DFT results

r2SCAN, of the electrons alone, at long wavelengths run on orthorhombic lead metaborate (PbB2O4) (Pbcn) finished: n = 1.869, birefringence = 0.126
PBEsol, of the electrons alone, at long wavelengths run on monoclinic lithium magnesium germanate (Li2MgGeO4) (C2/m) finished: n = 1.902, birefringence = 0.062
r2SCAN, of the electrons alone, at long wavelengths run on monoclinic PbSn(AsO4)2 (C2/m) finished: n = 1.890, birefringence = 0.070
r2SCAN, of the electrons alone, at long wavelengths run on CsLi4Cl5 (Amm2) finished: n = 1.576, birefringence = 0.004